formula	symmetry	theory	remark	result
high-temperature V3O5	C2/c	rev-vdW-DF2	open d shells are described poorly without a U	nearest-neighbor O-O distance 2.600 Å; d_min(O-V) 1.839 Å; nearest-neighbor V-V distance 2.775 Å
corundum V2O3	No. 167	rev-vdW-DF2	open d shells are described poorly without a U	nearest-neighbor O-O distance 2.714 Å; d_min(O-V) 1.958 Å; nearest-neighbor V-V distance 2.577 Å
(331)/[1-10] symmetric tilt GB of rutile SnO2	-	r²SCAN	a lower structure may exist	nearest-neighbour O–O distance 2.54 Å; closest O-Sn distance 1.92 Å; nearest-neighbour Sn–Sn distance 3.09 Å
anti-CdI2-type Ti2O	P-3m1	rev-vdW-DF2	-	nearest-neighbor O-O distance 2.961 Å; d_min(O-Ti) 2.132 Å; nearest-neighbor Ti-Ti distance 2.813 Å
cubic RuO4	-	rev-vdW-DF2	-	nearest-neighbor O-O distance 2.769 Å; d_min(O-Ru) 1.697 Å
Magnéli phase V5O9	P-1	rev-vdW-DF2	open d shells are described poorly without a U	nearest-neighbor O-O distance 2.544 Å; d_min(O-V) 1.796 Å; nearest-neighbor V-V distance 2.768 Å
O7 V4	No. 2	rev-vdW-DF2	open d shells are described poorly without a U	nearest-neighbor O-O distance 2.551 Å; d_min(O-V) 1.814 Å; nearest-neighbor V-V distance 2.762 Å